When trigonal PbBi2O6 (P-31m) is calculated with HSE, the calculated band gap is 1.48 eV. In the lab, it shows an optical gap of 1.92 eV (PbSb2O6 type, diffuse reflectance).

We ran HSE on the (001) surface of K2Ag2GeS4 (Fddd) (10.4 Å film) and found that its calculated band gap is 3.22 eV.

We ran HSE on a (100) film of GaSb (about 14 Å thick, with Bi for the outermost Sb) and found that its calculated band gap is 0.00 eV.

We ran DFT-LDA on a (001)-oriented film of MgZrSn (about 8 Å thick (on the ordered crystal's own axes), with Pb for the outermost Sn) and found that its calculated band gap is 0.00 eV.